According to DFT (LDA), AlInPAs (#6) (remark: doubtful: it includes the strain energy of another functional's geometry) has an alloy formation enthalpy from the Pmn21 parent compounds In₂PAs and Al₂PAs of 11.01 meV per atom.